compound & case & method & remark & result \\
\hline
As_2O≡Ga• centre near the interface of Al$_{2}$O$_{3}$ on cation-terminated In$_{0.5}$Ga$_{0.5}$As(001) & 0.4 Å into the In0.5Ga0.5As from interface 1, the upper cation-terminated (001) face of In0.5Ga0.5As against Al2O3 & HSE06 & one site in one model; this method missed its lab check & one third of the trace of the 69Ga hyperfine tensor A, atom with the most spin, charge state 0 3137.5 MHz \\
N vacancy near the interface of Si$_{3}$N$_{4}$ on the polar faces of Al$_{0.25}$Ga$_{0.75}$N & 5.8 Å into the Al0.25Ga0.75N from interface 2, the N face, (000-1), of Al0.25Ga0.75N against Si3N4, at a site bonded to 2 Al + 2 Ga & HSE06 & one site in one model; this method missed its lab check & one third of the trace of the 69Ga hyperfine tensor A, atom with the most spin, charge state +2 190.3 MHz \\
H_i near the Al$_{2}$O$_{3}$/GaN(0001) interface & 1.3 Å into the GaN from interface 1, the Ga face, (0001), of GaN against Al2O3, bonded to 1 N at charge +1, bonded to 1 Ga at charge -1 & HSE06 & one site in one model; the H stays a proton, with its electrons on the stack's own atoms; this method missed its lab check & one third of the trace of the 69Ga hyperfine tensor A, atom with the most spin, charge state 0 3619.3 MHz \\
an O vacancy with added 2 H near the interface of amorphous HfO2 on amorphous InGa3Zn2O8 & 1.4 Å into the amorphous InGa3Zn2O8 from interface 1 & HSE06 & one site in one model; the passivant doesn't stay bonded at the defect; this method missed its lab check & one third of the trace of the 69Ga hyperfine tensor A, atom with the most spin, charge state +3 2057.6 MHz \\
threefold-coordinated Ga atom with one dangling bond and three N neighbours, near the interface between Al$_{2}$SiO$_{5}$ and GaN(0001) & 0.8 Å into the GaN from interface 1, the Ga face, (0001), of GaN against Al2SiO5 & HSE06 & one site in one model; this method missed its lab check & one third of the trace of the 69Ga hyperfine tensor A, atom with the most spin, charge state 0 3232.3 MHz \\
V_O–2H complex near the interface of a-HfO$_{2}$ on a-InGaZn$_{4}$O$_{7}$ & 0.6 Å into the amorphous InGaZn4O7 from interface 1 & HSE06 & one site in one model; this method missed its lab check & one third of the trace of the 69Ga hyperfine tensor A, atom with the most spin, charge state +1 3046.2 MHz \\
near-interface oxygen vacancy in a-Al$_{2}$O$_{3}$/a-InGaZnO$_{4}$ & 2.4 Å into the amorphous InGaZnO4 from interface 1, at a site bonded to 2 Ga + 1 Zn & HSE06 & one site in one model; this method missed its lab check & one third of the trace of the 69Ga hyperfine tensor A, atom with the most spin, charge state +1 1170.0 MHz \\
N vacancy near the interface of SiO$_{2}$ on the polar faces of GaN & 1.3 Å into the GaN from interface 1, the Ga face, (0001), of GaN against SiO2, at a site bonded to 4 Ga & HSE06 & one site in one model; the defect moves or rebonds away from this site; this method missed its lab check & one third of the trace of the 69Ga hyperfine tensor A, atom with the most spin, charge state 0 4007.4 MHz \\
N vacancy in the interfacial region of pseudomorphic Al$_{0.25}$Ga$_{0.75}$N on GaN(0001) & 4.1 Å into the Al0.25Ga0.75N from interface 2, the N face, (000-1), of GaN against Al0.25Ga0.75N, at a site bonded to 1 Al + 3 Ga & HSE06 & one site in one model; this method missed its lab check & one third of the trace of the 69Ga hyperfine tensor A, atom with the most spin, charge state 0 1339.0 MHz \\
N vacancy in the interfacial region of pseudomorphic Al$_{0.5}$Ga$_{0.5}$N on GaN(0001) & 1.0 Å into the Al0.5Ga0.5N from interface 1, the Ga face, (0001), of GaN against Al0.5Ga0.5N, at a site bonded to 1 Al + 3 Ga & HSE06 & one site in one model; this method missed its lab check & one third of the trace of the 69Ga hyperfine tensor A, atom with the most spin, charge state +2 80.2 MHz \\
an N vacancy near the interface of Al2O3 on Al0.25Ga0.75N(0001) & 4.0 Å into the Al0.25Ga0.75N from interface 1, the Ga face, (0001), of Al0.25Ga0.75N against Al2O3, at a site bonded to 2 Al + 2 Ga & HSE06 & one site in one model; this method missed its lab check & one third of the trace of the 69Ga hyperfine tensor A, atom with the most spin, charge state +2 107.4 MHz \\